Calculated properties

With AM05, we obtain for ordered Mg0.5Zn0.5O in Pm (ε_biax = +2% in the (010) plane) a computed band gap of 1.6 eV. In experiments on Mg0.5Zn0.5O (alloy), the band gap is 4.5 eV (film). Calculations on BiKO2 in R-3m with HSE06@PBE yield a computed band gap of 1.9 eV. Calculations on Ga3InSe2S2 in P3m1 (at p = 3 GPa) with HSE06@PBE yield a computed band gap of 1.7 eV. With PBE0, we obtain for rutile tin dioxide in P42/mnm (ε_biax = -1.5% in the (001) plane) a computed band gap of 3.2 eV. Measurements on unstrained SnO2 (P42/mnm) find a band gap of 3.6 eV (bulk). Calculations on diopside (CaMgSi2O6) in C2/c (+0.75% uniaxial strain along [010]) with PBE0@PBE yield a computed band gap of 7.5 eV. Calculations on Ga7P2As5 in R3m with DFT-PBEsol yield a computed band gap of 0.7 eV. With DFT-PBE, we obtain for Ge2NPO in Cc (ε_biax = +1.2% in the (001) plane) a computed band gap of 2.2 eV. Calculations on BaGeBr4 in P4/nmm with HSE06@PBE yield a computed band gap of 3.2 eV.